Calculated properties

When Ga substituting for In in Ba2In2O5 [C2/m] (1 in 8) is calculated with DFT-HSE06, the substitutional energy is -0.85 eV.
When the point defect Zn_Ni in CuNiP [F4̄3m, cubic] (1 in 8) is calculated with DFT-r2SCAN, the substitutional energy is 0.57 eV.
We ran DFT-r2SCAN on Pb substituting for Ge in La4GeAs2 [I-42d] (1 in 4) and found that its substitutional energy is 0.51 eV.
We ran r²SCAN+D4 on the point defect Cd_Zn in MgAgZn [P6̄m2, hexagonal] (1 in 12) (remark: doubtful: it includes the strain energy of another functional's geometry) and found that its substitutional energy is 0.11 eV.
When the point defect Br_Se (site 1 of 3) in Mo₄Se₃Te₅ [Pm, monoclinic] (1 in 6) is calculated with SCAN (remark: doubtful: it includes the strain energy of another functional's geometry), the substitutional energy is 0.97 eV.
When the point defect Se_S (site 1 of 6) in Sb₂S₃ (antimony(III) sulfide) [P1̄, triclinic] (1 in 24) is calculated with DFT (LDA) (remark: doubtful: it includes the strain energy of another functional's geometry), the substitutional energy is 0.34 eV.
When the point defect Bi_Se in AgSe₂NbO₇ [Cmcm, orthorhombic] (1 in 8) is calculated with r²SCAN+rVV10 (remark: doubtful: it includes the strain energy of another functional's geometry), the substitutional energy is -0.84 eV.
When the point defect Ni_Co in LaCoPdSb₂ [Cmme, orthorhombic] (1 in 6) is calculated with DFT-HSE06, the substitutional energy is -0.87 eV.